{"compound": "lone cesium atom on a free-standing one-layer 1H-WS₂ membrane with a top-side S vacancy dimer", "system": "adatom binding site reached from the lower side", "method": "r2SCAN+rVV10", "Bader charge of Cs [e]": 0.90, "Hirshfeld moment of Cs [μB]": 0.00, "net spin moment [μB]": 1, "shortest Cs-S distance [Å]": 3.38}